First-principles data

| crystal | symmetry | theory | result |
|---|---|---|---|
| Ra3SiO5 | I4/mcm | r²SCAN | me* in the ab plane 0.33 m0; electron effective mass along c 0.30 m0 |
| intermetallic Ti4Mn2In5 | P2/m | r²SCAN | net magnetization 0.0 μB per atom |